Calculated properties

With r2SCAN+U, we obtain for Ba5Cr5O14 [C2/m] a conduction-band effective mass of 5.40 m_e.